Relaxed structures from a DFT study of a Ga vacancy near the interface of Al2O3 on As-terminated In0.5Ga0.5As(001)

They can include metastable forms and reference structures, such as a clean host or a free molecule. Learned potentials proposed many of the starting structures, and made any amorphous part.

A periodic cell (Al58As56Ga23H4In24O81, net moment 1 μB), relaxed in r2SCAN:
246
Lattice="11.849 0 0 0 11.7451 0 -0.5169 -0.4714 31.2563" pbc="T T T"
As 0.736 0.676 0.208
As 7.915 2.055 0.249
As 4.162 4.677 0.192
As 8.118 7.747 0.283
As 10.653 4.879 0.404
H 5.266 5.71 0.358
As 0.694 6.502 0.501
As 9.615 9.696 0.635
As 3.321 8.859 0.652
In 0 2.795 1.519
In 5.77 8.632 1.614
Ga 8.471 -0.026 1.695
In 5.746 2.958 1.805
Ga 2.667 5.7 1.871
Ga 9.074 6 1.889
In 11.801 8.681 1.867
As 2.089 10.145 2.403
As 4.059 1.295 2.895
As 10.063 1.417 3.01
As 7.485 4.446 3.112
As 4.31 7.025 3.231
As 7.205 10.199 3.202
As 1.449 4.115 3.289
As 10.231 7.376 3.505
Ga 2.917 8.69 4.397
In 5.629 0.048 4.586
Ga 2.993 2.745 4.574
Ga 8.73 2.85 4.584
Ga 8.663 8.79 4.708
In 11.464 0.122 4.756
In -0.07 5.679 4.759
In 5.854 5.654 4.781
As 1.554 7.277 6.032
As 4.153 10.16 6.037
As 1.536 1.298 6.052
As 7.364 1.375 6.067
As 10.086 4.252 6.137
As 4.205 4.203 6.178
As 7.368 7.263 6.17
As 10.091 10.174 6.167
Ga 2.842 5.771 7.531
Ga 8.715 -0.061 7.583
In -0.111 2.777 7.554
Ga 8.74 5.767 7.599
In -0.095 8.645 7.562
In 5.733 8.738 7.583
Ga 2.812 11.541 7.579
In 5.807 2.77 7.652
As 10.113 1.352 9.043
As 1.466 4.295 9.004
As 4.173 7.206 9.037
As 7.37 10.191 9.044
As 4.17 1.286 9.067
As 7.372 4.31 9.081
As 10.111 7.224 9.057
As 1.442 10.132 9.079
In -0.161 -0.125 10.531
Ga 2.815 2.813 10.485
Ga 8.761 2.834 10.5
In 11.67 5.697 10.512
Ga 2.804 8.628 10.522
Ga 8.732 8.72 10.52
In 5.792 -0.13 10.581
In 5.733 5.753 10.552
As 1.417 1.402 11.962
As 7.399 1.416 11.995
As 4.152 4.247 12.025
As 10.109 4.221 12.027
As 1.398 7.17 11.978
As 7.341 7.242 11.979
As 4.21 10.059 11.973
As 10.104 10.172 12.021
Ga 2.819 -0.142 13.279
Ga 8.683 5.721 13.384
Ga 8.784 -0.013 13.463
In 5.817 2.847 13.535
Ga 2.699 5.673 13.461
In -0.163 8.653 13.484
In -0.144 2.796 13.586
In 5.781 8.647 13.577
As 4.157 1.257 14.776
As 1.448 10.26 14.789
As 4.032 7.12 14.908
As 9.991 7.146 14.859
As 7.436 10.281 14.877
As 7.336 4.43 15.037
As 10.141 1.349 15.13
As 1.406 4.256 15.126
Ga 2.869 8.865 16.244
Ga 8.802 8.787 16.304
In 5.641 -0.198 16.356
Ga 2.796 2.531 16.401
Ga 8.707 2.938 16.457
In 11.537 5.787 16.48
In -0.073 -0.229 16.594
In 5.532 5.729 16.566
As 0.775 7.982 17.482
As 6.6 7.978 17.509
H 8.428 0.341 17.742
As 2.124 0.594 17.781
As 7.319 1.378 17.762
As 4.557 3.536 17.754
As 4.677 9.605 17.847
As 10.66 9.471 17.913
As 9.981 4.522 18.246
H 1.11 7.7 18.934
Al 2.995 3.959 19.44
O 9.596 -0.244 19.75
O 1.393 4.671 19.76
O 6.864 5.902 19.833
Al -0.182 3.756 19.868
Al 6.905 7.849 19.912
O -0.022 1.967 19.967
Al 8.621 5.715 19.982
Al 1.555 1.063 20.077
Al 7.443 1.754 20.195
O 6.923 9.62 20.199
O 4.502 0.352 20.334
O 8.762 7.491 20.406
Al 10.385 1.056 20.507
O 9.112 2.34 20.532
Al 8.319 10.673 20.522
O 2.73 2.5 20.637
O 3.805 5.168 20.568
Al 5.615 10.828 20.645
O 6.072 2.796 20.721
Al 4.473 1.964 20.781
Al 5.459 5.752 20.883
O 7.115 0.175 20.956
Al 2.116 5.846 21.051
O 5.441 7.52 21.098
O 1.121 -0.112 21.283
O 2.624 7.522 21.427
O 11.127 3.872 21.596
O 8.72 4.966 21.615
O 0.371 6.397 21.607
Al 9.826 8.248 21.672
O -0.323 8.898 21.849
O 9.109 9.874 21.89
Al 9.315 3.33 22.027
Al 4.134 8.317 22.035
O 4.724 10.036 22.036
O 10.479 0.746 22.288
O 6.216 5.133 22.415
Al 1.066 7.862 22.396
Al 0.634 10.41 22.375
O 4.384 2.659 22.512
Al 6.153 3.333 22.475
O 1.97 4.772 22.514
Al 0.166 4.996 22.638
O 7.773 2.56 22.661
Al 2.693 3.211 22.776
Al 7.896 5.902 22.936
O 9.253 7.171 23.001
O 1.917 9.409 23.045
Al 9.712 10.856 23.227
Al 11.392 1.849 23.347
O 1.221 2.425 23.32
Al 4.771 10.976 23.599
O 10.083 3.008 23.685
O 4.088 7.723 23.746
O 5.867 0.747 23.751
O 11.385 10.723 23.825
O 8.448 0.024 24.022
Al 7.449 1.482 24.026
O 3.511 0.51 24.144
O 1.212 7.309 24.097
O 6.084 3.153 24.326
O 11.423 5.177 24.325
O 7.061 7.063 24.258
O 8.284 4.854 24.396
O 6.108 10.012 24.4
Al 4.613 1.936 24.454
O 9.031 9.439 24.549
O 3.201 3.291 24.637
Al 8.782 7.717 24.642
Al 2.559 8.571 24.579
Al 5.369 7.191 24.832
Al 9.935 4.302 24.914
O 3.747 9.969 24.874
O -0.054 1.385 25.018
Al 7.693 10.452 24.983
Al 6.653 4.623 25.128
Al 1.501 2.373 25.23
O 5.091 5.48 25.298
Al 0.789 6.097 25.326
Al -0.16 -0.301 25.407
Al 2.99 -0.31 25.7
O 7.871 1.658 25.819
Al 3.575 4.607 25.83
O 2.441 5.884 25.949
O 1.325 10.72 25.944
O 9.55 6.95 25.966
Al 5.293 9.854 26.023
O 2.429 1.285 26.309
O 4.918 1.938 26.278
O 0.945 3.656 26.26
O 2.216 8.419 26.34
O 5.297 8.1 26.373
O 10.295 0.031 26.496
O 9.83 3.452 26.456
Al 9.501 1.66 26.611
O 7.083 10.269 26.62
Al 6.53 2.31 26.787
O 6.796 4.075 26.772
O 0.269 6.708 26.911
O 4.346 11.059 26.953
Al 10.555 7.535 27.262
O 11.114 9.237 27.273
Al 1.107 9.528 27.347
O 3.484 3.831 27.463
Al 2.111 6.958 27.498
Al 3.475 2.011 27.563
Al 1.071 3.633 27.996
Al 10.605 10.812 28.003
Al 5.152 7.616 28.112
Al 9.662 3.7 28.31
O 3.798 6.5 28.26
Al 7.669 9.999 28.28
O 9.35 1.924 28.38
O 6.866 1.975 28.445
Al 6.725 4.844 28.362
O 8.39 8.443 28.365
O 0.452 11.108 28.389
O 6.548 6.579 28.467
O 1.826 2.111 28.648
O 11.322 4.081 28.696
O 1.65 5.273 28.704
O 1.724 8.435 28.681
O 9.024 11.102 28.731
Al 4.701 11.173 28.723
O 8.434 4.907 28.769
O 4.422 1.305 28.926
O 10.32 6.738 28.852
O 4.608 9.117 28.913
Al 3.587 4.865 28.991
Al 8.419 6.846 29.118
O 6.505 11.114 29.054
Al 7.984 0.792 29.232
O 5.405 4.065 29.211
O 2.94 11.028 29.343
Al 1.504 0.45 29.4
Al -0.115 5.703 29.379
Al 5.638 2.327 29.725
Al 2.944 9.264 29.689
H 9.477 9.432 30.45

A periodic cell (Al58As56Ga23H4In24O81, charge +1), relaxed in r2SCAN:
246
Lattice="11.849 0 0 0 11.7451 0 -0.5169 -0.4714 31.2563" pbc="T T T"
As 7.91 2.054 0.237
As 4.15 4.595 0.169
As 10.677 4.696 0.324
H 5.193 5.697 0.326
As 0.638 6.408 0.288
As 8.16 7.695 0.263
As 2.161 1.315 0.433
As 9.616 9.664 0.587
As 3.078 10.766 0.945
In 0.074 2.642 1.574
Ga 8.528 -0.003 1.661
Ga 2.554 5.615 1.733
In 6.005 8.626 1.726
In 5.706 2.903 1.78
In 11.686 8.445 1.757
Ga 9.099 5.828 1.862
As 1.581 10.037 2.838
As 10.14 1.34 3.018
As 4.145 7.197 2.96
As 4.109 1.344 3.096
As 7.458 4.398 3.066
As 1.462 4.129 3.3
As 7.326 10.274 3.252
As 10.18 7.257 3.484
In 0.009 11.676 4.442
Ga 8.797 2.855 4.549
Ga 2.91 8.708 4.516
In 5.837 5.822 4.578
In 5.719 0.082 4.677
Ga 3.049 2.854 4.678
Ga 8.782 8.813 4.747
In -0.036 5.687 4.777
As 1.558 1.352 6.037
As 7.47 1.413 6.082
As 10.115 4.255 6.127
As 4.289 4.383 6.137
As 1.565 7.285 6.073
As 7.377 7.303 6.105
As 4.204 10.179 6.056
As 10.266 10.263 6.057
Ga 8.85 -0.045 7.539
In -0.075 2.78 7.548
In 5.866 2.861 7.593
Ga 2.893 5.825 7.577
Ga 8.748 5.785 7.56
In -0.075 8.716 7.57
In 5.786 8.755 7.604
Ga 2.84 11.611 7.56
As 4.229 1.357 9.011
As 1.498 4.324 8.987
As 10.131 7.251 9.014
As 7.452 10.233 8.997
As 10.169 1.372 9.054
As 7.413 4.349 9.077
As 4.218 7.253 9.067
As 1.496 10.18 9.07
In -0.108 -0.101 10.546
In 5.848 -0.082 10.527
Ga 2.856 2.849 10.469
Ga 8.799 2.858 10.496
In -0.149 5.736 10.491
Ga 2.844 8.682 10.534
Ga 8.771 8.747 10.504
In 5.772 5.778 10.568
As 1.465 1.439 11.956
As 7.431 1.444 11.985
As 4.182 4.272 12.023
As 10.145 4.256 12.014
As 1.425 7.209 11.965
As 7.383 7.276 11.973
As 4.268 10.117 11.951
As 10.14 10.192 12.014
Ga 2.863 -0.107 13.274
Ga 8.716 5.75 13.384
Ga 8.813 0.007 13.456
In 5.842 2.865 13.535
Ga 2.722 5.704 13.454
In -0.135 8.675 13.492
In -0.112 2.826 13.577
In 5.815 8.681 13.566
As 4.181 1.284 14.787
As 1.487 10.288 14.78
As 4.064 7.15 14.896
As 10.02 7.167 14.869
As 7.467 10.301 14.876
As 7.358 4.453 15.031
As 10.17 1.374 15.117
As 1.43 4.285 15.124
Ga 2.893 8.884 16.244
Ga 8.83 8.81 16.314
In 5.667 -0.183 16.352
Ga 2.809 2.555 16.405
Ga 8.728 2.957 16.45
In 11.557 5.799 16.495
In -0.047 -0.209 16.584
In 5.55 5.749 16.565
As 0.803 7.998 17.481
As 6.622 7.993 17.518
H 8.443 0.359 17.735
As 7.335 1.396 17.747
As 2.138 0.62 17.794
As 4.553 3.559 17.775
As 10.693 9.494 17.919
As 4.703 9.626 17.851
As 9.986 4.518 18.247
H 1.153 7.733 18.933
Al 2.971 3.962 19.451
O 9.554 -0.272 19.755
O 1.365 4.659 19.781
O 6.842 5.893 19.844
Al -0.199 3.721 19.879
Al 6.884 7.83 19.927
O -0.035 1.928 19.99
Al 8.604 5.702 19.981
Al 1.546 1.025 20.104
Al 7.423 1.736 20.181
O 6.89 9.592 20.236
O 4.448 0.332 20.345
O 8.749 7.476 20.407
Al 10.358 1.022 20.505
O 9.095 2.312 20.529
Al 8.277 10.656 20.542
O 3.773 5.158 20.596
Al 5.561 10.796 20.629
O 2.706 2.502 20.687
O 6.055 2.787 20.711
Al 4.463 1.949 20.77
O 7.064 0.161 20.935
Al 5.433 5.735 20.893
Al 2.078 5.835 21.082
O 5.411 7.497 21.12
O 1.137 -0.161 21.311
O 2.584 7.498 21.503
O 11.102 3.843 21.604
O 8.698 4.944 21.613
O 0.331 6.381 21.649
Al 9.807 8.233 21.677
O -0.348 8.872 21.917
O 9.091 9.86 21.9
Al 9.29 3.305 22.017
O 4.67 10.007 22.037
Al 4.11 8.279 22.077
O 10.471 0.704 22.285
O 6.196 5.115 22.424
Al 0.63 10.376 22.414
O 4.382 2.619 22.515
Al 6.137 3.314 22.469
O 1.93 4.737 22.527
Al 1.02 7.81 22.502
O 7.746 2.534 22.651
Al 2.669 3.166 22.694
Al 0.129 4.968 22.655
Al 7.872 5.884 22.931
O 9.22 7.152 22.995
O 1.858 9.351 23.15
Al 9.715 10.841 23.232
Al 11.373 1.816 23.346
O 1.209 2.38 23.299
Al 4.735 10.94 23.596
O 10.046 2.959 23.676
O 5.85 0.703 23.774
O 4.07 7.694 23.799
O 11.387 10.744 23.864
O 8.43 0.004 24.005
Al 7.429 1.458 24.016
O 3.487 0.474 24.137
O 1.18 7.212 24.206
O 6.067 3.127 24.326
O 11.374 5.132 24.337
O 7.047 7.052 24.285
Al 4.59 1.91 24.431
O 8.261 4.833 24.389
O 6.076 9.95 24.381
O 3.19 3.288 24.611
Al 8.764 7.708 24.628
O 9.018 9.429 24.554
Al 2.529 8.502 24.651
Al 9.894 4.256 24.891
Al 5.367 7.191 24.881
O 3.707 9.936 24.902
Al 7.66 10.434 24.947
O -0.069 1.421 25.05
Al 6.638 4.599 25.12
Al 1.505 2.407 25.178
O 5.094 5.472 25.313
Al -0.158 -0.273 25.438
Al 0.796 5.899 25.424
Al 2.967 -0.324 25.704
O 7.861 1.641 25.809
Al 3.582 4.599 25.808
O 9.554 6.949 25.944
O 2.493 5.917 26.004
Al 5.276 9.847 26.011
O 1.298 10.755 26.067
O 0.975 3.794 26.158
O 2.413 1.308 26.261
O 4.901 1.911 26.263
O 9.813 3.434 26.446
O 5.273 8.108 26.439
O 2.171 8.428 26.431
O 10.282 0.028 26.509
Al 9.482 1.653 26.606
O 7.055 10.306 26.591
Al 6.512 2.285 26.764
O 6.783 4.05 26.767
O 4.347 11.053 26.938
O 0.25 6.591 27.057
Al 10.534 7.548 27.225
O 11.109 9.229 27.289
O 3.487 3.808 27.436
Al 1.094 9.542 27.446
Al 3.471 1.996 27.518
Al 2.161 6.953 27.538
Al 1.077 3.652 27.925
Al 10.537 10.793 28.002
Al 5.131 7.63 28.191
Al 9.649 3.706 28.302
O 3.807 6.487 28.321
O 8.291 8.464 28.348
Al 7.601 10.025 28.257
O 6.825 1.938 28.427
O 9.331 1.93 28.383
Al 6.705 4.822 28.353
O 1.752 2.112 28.542
O 6.524 6.559 28.488
O 0.323 11.101 28.545
O 11.32 4.134 28.582
O 1.702 5.233 28.674
Al 4.645 11.148 28.702
O 8.966 11.106 28.73
O 8.415 4.905 28.752
O 10.237 6.783 28.808
O 1.663 8.37 28.787
O 4.359 1.283 28.922
Al 3.593 4.822 28.972
Al -0.086 5.811 29.075
Al 8.37 6.853 29.054
O 4.509 9.068 29.079
O 2.842 10.976 29.122
O 6.425 11.079 29.058
Al 7.98 0.818 29.224
O 5.39 4.035 29.202
Al 1.495 0.471 29.332
Al 5.598 2.291 29.707
Al 2.81 9.3 29.786
H 9.472 9.361 30.393

A periodic cell (Al58As56Ga23H4In24O81, charge +1), relaxed in r2SCAN:
246
Lattice="11.849 0 0 0 11.7451 0 -0.5169 -0.4714 31.2563" pbc="T T T"
As 7.935 2.08 0.228
As 4.098 4.766 0.155
As 8.04 7.819 0.188
As 10.526 4.86 0.394
H 5.153 5.839 0.386
As 0.54 6.537 0.513
As 9.548 9.719 0.653
As 3.183 9.904 0.653
As 2.498 0.558 0.861
In 5.521 8.929 1.491
In 5.707 3.039 1.614
Ga 8.386 -0.006 1.683
Ga 2.496 5.735 1.819
Ga 8.863 6.015 1.831
In 11.339 3.002 1.997
In 11.632 8.663 2.006
As 3.988 1.409 2.753
As 7.315 4.47 3.093
As 3.992 7.277 3.063
As 9.919 1.231 3.214
As 1.423 10.231 3.213
As 7.133 10.177 3.157
As 1.354 4.189 3.323
As 10.009 7.299 3.507
In 5.438 11.62 4.517
Ga 2.737 2.696 4.625
Ga 8.537 2.83 4.599
In 5.574 5.799 4.582
Ga 2.557 8.65 4.647
In 11.571 11.463 4.707
In 11.584 5.686 4.825
Ga 8.521 8.747 4.773
As 7.119 1.336 6
As 1.323 1.293 6.1
As 4.074 4.223 6.064
As 7.142 7.229 6.134
As 3.975 10.129 6.093
As 9.904 4.209 6.151
As 1.343 7.175 6.208
As 9.895 10.168 6.213
Ga 8.512 -0.088 7.574
In 5.644 2.799 7.605
In 11.579 2.767 7.592
Ga 2.692 5.664 7.591
Ga 8.548 5.749 7.584
In 5.593 8.723 7.625
In 11.543 8.661 7.641
Ga 2.67 11.594 7.604
As 9.943 1.315 9.028
As 4.033 7.16 9.038
As 4.056 1.308 9.07
As 1.319 4.244 9.063
As 7.223 4.282 9.073
As 9.928 7.181 9.075
As 1.318 10.132 9.081
As 7.218 10.176 9.076
In 11.554 -0.136 10.532
Ga 2.695 2.785 10.526
Ga 8.634 2.812 10.497
In 11.539 5.698 10.536
Ga 2.676 8.607 10.522
Ga 8.594 8.699 10.548
In 5.658 -0.124 10.6
In 5.611 5.738 10.568
As 1.304 1.364 11.977
As 7.293 1.4 12.004
As 4.051 4.223 12.043
As 10 4.186 12.025
As 1.287 7.159 11.991
As 7.223 7.213 12
As 4.095 10.035 11.969
As 9.996 10.146 12.024
Ga 2.719 -0.173 13.294
Ga 8.595 5.696 13.387
Ga 8.692 -0.029 13.465
Ga 2.61 5.66 13.47
In 11.594 8.652 13.503
In 5.733 2.836 13.555
In 11.622 2.784 13.593
In 5.677 8.64 13.589
As 4.085 1.225 14.776
As 1.37 10.239 14.818
As 3.949 7.099 14.923
As 9.913 7.118 14.855
As 7.351 10.266 14.876
As 7.277 4.403 15.049
As 10.079 1.317 15.127
As 1.342 4.233 15.128
Ga 2.805 8.848 16.27
Ga 8.727 8.765 16.287
In 5.576 -0.211 16.379
Ga 2.749 2.509 16.407
Ga 8.666 2.904 16.454
In 11.485 5.774 16.467
In -0.134 -0.24 16.626
In 5.48 5.713 16.564
As 0.704 7.964 17.489
As 6.549 7.959 17.5
H 8.409 0.296 17.719
As 4.56 3.492 17.726
As 2.09 0.572 17.79
As 7.308 1.34 17.778
As 10.582 9.447 17.902
As 4.63 9.581 17.866
As 10.006 4.476 18.249
H 1.014 7.662 18.942
Al 3.051 3.955 19.437
O 9.657 -0.226 19.735
O 1.454 4.672 19.765
O 6.93 5.891 19.813
Al -0.129 3.771 19.882
Al 6.97 7.849 19.884
O 0.042 1.984 20.008
Al 8.681 5.702 19.965
Al 1.618 1.081 20.099
Al 7.521 1.745 20.203
O 6.991 9.631 20.155
O 4.587 0.371 20.311
O 8.822 7.482 20.389
Al 10.458 1.047 20.517
O 3.883 5.165 20.549
Al 8.392 10.67 20.506
O 9.189 2.326 20.565
Al 5.698 10.846 20.631
O 2.8 2.51 20.655
O 6.156 2.797 20.734
Al 4.55 1.978 20.776
Al 5.535 5.749 20.871
O 7.196 0.171 20.978
Al 2.196 5.849 21.037
O 5.522 7.523 21.067
O 1.206 -0.07 21.33
O 2.702 7.539 21.356
O 11.193 3.909 21.612
O 8.79 4.954 21.599
O 0.455 6.397 21.611
Al 9.9 8.247 21.642
O -0.244 8.92 21.807
O 9.18 9.868 21.872
Al 9.406 3.334 22.043
Al 4.211 8.345 21.955
O 4.805 10.059 22.015
O 10.579 0.68 22.295
Al 1.155 7.894 22.312
O 6.293 5.135 22.415
Al 0.71 10.426 22.386
O 4.458 2.66 22.522
Al 6.232 3.332 22.485
O 2.084 4.809 22.523
O 7.86 2.578 22.69
Al 0.274 4.994 22.663
Al 2.763 3.221 22.759
Al 7.992 5.886 22.914
O 9.328 7.171 22.982
O 2.04 9.432 22.973
Al 9.809 10.832 23.218
Al -0.343 1.796 23.333
O 1.266 2.508 23.301
Al 4.84 10.995 23.587
O 10.204 2.966 23.705
O 4.192 7.721 23.66
O 5.946 0.76 23.767
O -0.385 10.627 23.87
O 8.555 0.027 24.024
Al 7.545 1.475 24.026
O 1.311 7.383 24.023
O 3.572 0.51 24.183
O 6.149 3.178 24.34
O 7.136 7.002 24.255
O 8.392 4.847 24.387
O -0.36 5.234 24.355
O 6.205 10.014 24.353
Al 4.68 1.94 24.459
Al 2.721 8.559 24.475
O 9.116 9.433 24.506
Al 8.853 7.715 24.62
O 3.246 3.255 24.651
Al 5.439 7.181 24.771
O 3.84 9.963 24.841
O 0.164 1.221 24.922
Al 10.033 4.274 24.91
Al 7.788 10.446 24.939
Al 6.715 4.682 25.087
Al 1.594 2.299 25.242
O 5.096 5.491 25.264
Al 0.765 6.321 25.286
Al -0.072 11.35 25.466
Al 3.075 -0.366 25.753
O 7.965 1.677 25.814
Al 3.588 4.608 25.79
O 2.312 5.756 25.957
O 9.598 7.073 26.008
Al 5.421 9.83 25.969
O 1.386 10.571 26.083
O 2.55 8.252 26.235
O 4.984 1.973 26.28
O 0.941 3.466 26.334
O 5.434 8.082 26.308
O 2.498 1.212 26.384
O 9.911 3.476 26.481
O 10.479 0.141 26.594
Al 9.577 1.692 26.645
O 7.227 10.213 26.581
Al 6.606 2.361 26.731
O 6.867 4.133 26.741
O 0.304 7.244 26.754
O 4.549 11.082 26.86
Al 1.112 9.021 27.052
O 3.573 3.858 27.441
Al 10.391 7.834 27.377
Al 2.287 6.843 27.487
O 11.223 9.471 27.495
Al 3.563 2.029 27.558
Al 1.131 3.637 28.029
Al 5.26 7.618 28.035
O 3.957 6.434 28.207
Al 7.851 10.01 28.225
Al 10.809 11.083 28.22
Al 9.751 3.716 28.328
Al 6.834 4.882 28.328
O 8.677 8.447 28.268
O 6.937 1.995 28.39
O 9.399 1.958 28.411
O 6.688 6.629 28.417
O 1.624 5.402 28.59
O 1.857 8.343 28.577
Al 4.831 11.175 28.623
O 2.027 2.243 28.764
O -0.453 4.09 28.78
O 8.527 4.929 28.776
O 10.423 6.751 28.825
O 4.712 9.116 28.809
O 9.117 11.147 28.765
O 4.523 1.302 28.915
Al 3.804 4.816 28.965
O 3.008 11.04 29.017
O 6.629 11.1 28.991
O 0.261 -0.032 29.108
Al 8.524 6.848 29.114
Al 8.034 0.801 29.197
O 5.529 4.091 29.218
Al -0.043 5.754 29.368
Al 1.824 0.587 29.535
Al 3.02 9.316 29.498
Al 5.745 2.325 29.68
H 9.502 9.495 30.5

A periodic cell (Al58As56Ga23H4In24O81, charge +1), relaxed in r2SCAN:
246
Lattice="11.849 0 0 0 11.7451 0 -0.5169 -0.4714 31.2563" pbc="T T T"
As 7.922 2.072 0.241
As 4.112 4.766 0.15
H 5.194 5.828 0.328
As 8.127 7.723 0.251
As 10.636 4.764 0.401
As 0.63 6.446 0.507
As 3.233 8.807 0.582
As 9.597 9.676 0.638
As 2 1.071 0.929
In 5.691 8.593 1.535
In 0.137 2.822 1.621
In 5.709 3.07 1.612
Ga 8.436 11.711 1.653
Ga 2.619 5.744 1.879
Ga 9.042 5.913 1.854
In 11.739 8.591 1.902
As 2.041 9.979 2.473
As 3.873 1.506 2.656
As 10.095 1.361 2.926
As 7.431 4.393 3.085
As 7.116 10.186 3.102
As 4.311 6.989 3.219
As 1.356 4.283 3.388
As 10.099 7.341 3.492
Ga 2.802 8.526 4.397
In 5.412 11.66 4.437
Ga 8.687 2.769 4.497
Ga 2.824 2.812 4.565
In 11.43 0.049 4.711
Ga 8.549 8.776 4.686
In 5.819 5.599 4.766
In 11.619 5.728 4.861
As 7.212 1.31 5.903
As 1.467 1.268 6.015
As 4.01 10.09 5.992
As 9.968 4.177 6.12
As 1.468 7.24 6.099
As 10.015 10.138 6.121
As 4.16 4.154 6.15
As 7.292 7.235 6.154
Ga 8.596 -0.102 7.5
In 11.662 2.736 7.535
Ga 2.769 5.704 7.534
In 5.765 2.708 7.606
Ga 8.658 5.725 7.589
In 11.672 8.648 7.59
In 5.65 8.718 7.555
Ga 2.744 11.522 7.561
As 4.124 1.246 9.036
As 10.01 1.302 8.979
As 1.399 4.237 8.992
As 4.107 7.168 9.007
As 10.043 7.178 9.038
As 7.3 10.156 9.006
As 7.294 4.265 9.054
As 1.38 10.128 9.074
In 11.605 -0.139 10.511
Ga 2.766 2.769 10.47
Ga 8.7 2.796 10.471
In 5.67 5.723 10.536
In 11.619 5.666 10.503
Ga 2.745 8.595 10.504
Ga 8.67 8.683 10.498
In 5.739 11.58 10.567
As 1.362 1.367 11.941
As 7.349 1.383 11.973
As 4.103 4.207 12.005
As 10.06 4.176 11.998
As 1.35 7.139 11.961
As 7.288 7.205 11.958
As 4.161 10.021 11.951
As 10.046 10.135 11.995
Ga 2.774 -0.175 13.262
Ga 8.739 -0.043 13.445
Ga 2.66 5.64 13.448
Ga 8.644 5.684 13.361
In 5.778 2.817 13.526
In -0.207 8.63 13.469
In -0.181 2.772 13.574
In 5.737 8.619 13.565
As 4.122 1.222 14.762
As 9.955 7.109 14.833
As 1.41 10.233 14.775
As 3.998 7.085 14.893
As 7.394 10.256 14.859
As 7.31 4.396 15.022
As 10.111 1.314 15.11
As 1.376 4.226 15.112
Ga 2.844 8.84 16.227
Ga 8.766 8.755 16.273
In 5.613 -0.221 16.361
Ga 2.777 2.502 16.397
Ga 8.688 2.902 16.446
In 11.512 5.763 16.461
In 5.513 5.705 16.551
In -0.099 11.493 16.592
As 0.743 7.96 17.458
As 6.581 7.955 17.493
H 8.426 0.306 17.74
As 4.56 3.507 17.729
As 2.103 0.568 17.78
As 7.318 1.346 17.775
As 4.648 9.571 17.835
As 10.621 9.441 17.881
As 10 4.491 18.249
H 1.068 7.673 18.911
Al 3.033 3.959 19.436
O 9.648 -0.24 19.749
O 1.434 4.674 19.77
O 6.909 5.898 19.824
Al -0.148 3.771 19.889
Al 6.95 7.854 19.891
O 0.015 1.984 20.001
Al 8.662 5.71 19.976
Al 1.59 1.077 20.087
Al 7.491 1.752 20.209
O 6.967 9.636 20.169
O 4.57 0.361 20.326
O 8.803 7.491 20.398
Al 10.434 1.047 20.527
Al 8.373 10.672 20.518
O 9.16 2.326 20.574
O 2.777 2.5 20.618
O 3.857 5.169 20.556
O 6.12 2.792 20.745
Al 5.685 10.85 20.667
Al 4.514 1.97 20.789
Al 5.509 5.755 20.877
O 7.181 0.177 20.989
Al 2.171 5.851 21.045
O 5.497 7.528 21.076
O 1.163 -0.074 21.319
O 2.681 7.541 21.378
O 11.167 3.908 21.618
O 8.764 4.963 21.612
O 0.427 6.404 21.611
Al 9.866 8.251 21.664
O -0.279 8.922 21.819
O 9.144 9.87 21.894
Al 4.192 8.343 21.98
O 4.786 10.058 22.043
Al 9.372 3.339 22.052
O 10.544 0.688 22.308
Al 1.125 7.902 22.32
O 6.261 5.139 22.421
Al 0.667 10.434 22.393
O 4.412 2.665 22.526
Al 6.19 3.335 22.495
O 2.048 4.814 22.532
O 7.822 2.587 22.702
Al 0.236 5.006 22.668
Al 2.732 3.239 22.803
Al 7.951 5.889 22.93
O 9.276 7.182 23.003
O 2 9.445 22.988
Al 9.76 10.836 23.242
Al -0.381 1.808 23.344
O 1.237 2.504 23.314
Al 4.798 11.001 23.614
O 10.169 2.979 23.713
O 4.162 7.737 23.691
O 5.904 0.77 23.769
O 11.417 10.629 23.882
O 8.507 0.032 24.043
Al 7.503 1.483 24.037
O 1.275 7.387 24.029
O 3.533 0.515 24.207
O 7.087 7.009 24.286
O 6.099 3.188 24.35
O 8.348 4.852 24.401
O -0.403 5.246 24.358
O 6.151 10.035 24.407
Al 4.642 1.942 24.479
Al 2.679 8.569 24.49
O 9.058 9.441 24.538
Al 8.799 7.721 24.644
O 3.214 3.265 24.666
Al 5.397 7.204 24.825
O 0.116 1.228 24.933
Al 9.992 4.283 24.925
O 3.793 9.978 24.871
Al 7.738 10.463 24.982
Al 6.67 4.689 25.103
Al 1.55 2.3 25.253
O 5.054 5.505 25.29
Al 0.725 6.328 25.295
Al -0.128 11.358 25.478
Al 3.013 -0.363 25.778
O 7.915 1.686 25.825
Al 3.545 4.62 25.809
O 2.272 5.769 25.967
O 9.544 7.071 26.029
Al 5.355 9.857 26.026
O 1.329 10.584 26.1
O 2.493 8.263 26.245
O 4.942 1.949 26.298
O 0.9 3.484 26.323
O 2.448 1.219 26.395
O 5.38 8.108 26.369
O 9.861 3.484 26.493
O 10.418 0.148 26.599
O 7.162 10.25 26.625
Al 9.524 1.705 26.659
Al 6.558 2.361 26.753
O 6.818 4.134 26.756
O 0.254 7.249 26.76
O 4.414 11.038 26.967
Al 1.052 9.032 27.056
O 3.528 3.854 27.447
Al 10.346 7.832 27.393
Al 2.235 6.86 27.502
O 11.159 9.477 27.492
Al 3.509 2.021 27.584
Al 1.092 3.645 28.02
Al 5.191 7.638 28.1
O 3.9 6.44 28.218
Al 10.747 11.086 28.223
Al 6.781 4.897 28.339
O 8.62 8.446 28.29
Al 7.786 10.01 28.266
O 6.884 1.974 28.405
O 9.35 1.966 28.424
Al 9.705 3.723 28.353
O 6.626 6.643 28.464
O 1.587 5.405 28.587
O 1.789 8.383 28.58
Al 4.742 11.152 28.733
O 1.975 2.247 28.759
O 11.359 4.096 28.757
O 8.476 4.941 28.781
O 10.386 6.757 28.847
O 9.058 11.15 28.78
O 4.465 1.3 28.943
O 4.607 9.104 28.922
Al 3.745 4.82 28.97
O 0.205 -0.03 29.099
Al 8.485 6.842 29.13
O 6.554 11.069 29.051
Al 7.994 0.809 29.221
O 5.484 4.085 29.21
O 2.965 11.056 29.342
Al -0.08 5.742 29.383
Al 1.708 0.65 29.645
Al 2.908 9.292 29.619
Al 5.694 2.326 29.694
H 9.494 9.421 30.463
